(100) tetragonal CaCoMnGe₂ surface (space group No. 119), 3.9 Å film by DFT (LDA) => electronic density of states near the Fermi level (within about 0.2 eV) 0.809 states/eV per atom, spin polarization near the Fermi level -19.91 %, largest atomic spin magnetic moment 3.053 μB
(101̄0) hexagonal Ca₃Pd₂In₃Ge surface (space group No. 189), 13.1 Å film by DFT-HSE06 (remark: doubtful: it includes the strain energy of another functional's geometry) => specific surface energy 0.84 J m⁻²